| Crystal | Symmetry | Theory | Remark | Formation energy [eV/atom] | measured |
|---|---|---|---|---|---|
| zirconium silicate (ZrSiO<sub>4</sub>) | No. 216 | PW91 | doubtful: it includes the strain energy of another functional's geometry | -3.1 | ZrSiO4 (zircon, I41/amd): formation enthalpy -486 kcal/mol (298 K) |
| Lu<sub>2</sub>Si<sub>3</sub>N<sub>4</sub>O<sub>3</sub> | No. 113 | r²SCAN | - | -2.3 | - |